## Ta4TiNb4 (Fmmm)
DFT-PBEsol results
E_form: 0.0 eV atom⁻¹

## NiRu3Zr2Si2Ge (Amm2)
DFT-HSE06 results
E_form: -0.7 eV atom⁻¹

## Rb2PbSn2Se4 (C2/m)
DFT-PBEsol results
E_form: -0.7 eV atom⁻¹

## SnV2Ti (P42/mmc)
WC results
remark: doubtful: it includes the strain energy of another functional's geometry
E_form: -0.2 eV atom⁻¹

## SnLa2MgO6 (R-3)
DFT-HSE06 results
E_form: -2.9 eV atom⁻¹

## RhIrMn3Se8 (Cm)
r2SCAN+rVV10 results
remark: not the ground state; doubtful: it includes the strain energy of another functional's geometry
E_form: -0.6 eV atom⁻¹

## beta′-molybdic oxide (P21/c)
DFT-HSE06 results
remark: doubtful
E_form: -1.9 eV atom⁻¹
experiment: MoO3 (Pnma): formation enthalpy -755 kJ/mol, or -1.956 eV/atom (298 K)

## PbGe2F6 (C2/m)
DFT-HSE06 results
remark: doubtful: it includes the strain energy of another functional's geometry
E_form: -2.2 eV atom⁻¹

## In8Ir2CaSr (Pmm2)
vdW-DF2 results
E_form: -0.3 eV atom⁻¹

## IrCo8 (I4/mmm)
DFT-HSE06 results
remark: doubtful: it includes the strain energy of another functional's geometry
E_form: -0.1 eV atom⁻¹

## ZrHf2C3 (I4/mmm)
rMS-RPBEl results
remark: doubtful: it includes the strain energy of another functional's geometry
E_form: -1.0 eV atom⁻¹

## SnIn5Ag3Au3Pd3 (R3)
DFT-HSE06 results
E_form: -0.3 eV atom⁻¹

## Cs2RuF2Br4 (I4/mmm)
DFT-PBEsol results
E_form: -1.5 eV atom⁻¹

## Sn2Rh2Sr (I4/mmm)
DFT (LDA) results
remark: doubtful: it includes the strain energy of another functional's geometry
E_form: -0.6 eV atom⁻¹

## LaCoRhPt3 (Imma)
DFT-HSE06 results
remark: not the ground state
E_form: -0.8 eV atom⁻¹

## AlV4MgC2 (P-6m2)
PET-OMat-S (machine-learned potential) results
E_form: -0.4 eV atom⁻¹

## Sn3Ge2Si (I-4m2)
PBEsol+D3 results
remark: doubtful: it includes the strain energy of another functional's geometry
E_form: 0.1 eV atom⁻¹

## Pd3LiSr3 (Cmcm)
DFT-PBEsol results
E_form: -0.5 eV atom⁻¹

## Au2AgSn4 (R-3m)
PET-OMat-S (machine-learned potential) results
E_form: -0.1 eV atom⁻¹

## In2Rh3Mg (Cmmm)
DFT-r2SCAN results
E_form: -0.6 eV atom⁻¹

## Sn3SiO8 (P3)
DFT-PBEsol results
E_form: -1.7 eV atom⁻¹

## Ni6Pt5V (Immm)
DFT-r2SCAN results
E_form: -0.2 eV atom⁻¹

## AlTiN (I-4m2)
DFT-PBEsol results
E_form: -0.9 eV atom⁻¹

## Sn2MoO6 (P42/mnm)
DFT-PBEsol results
remark: doubtful
E_form: -1.7 eV atom⁻¹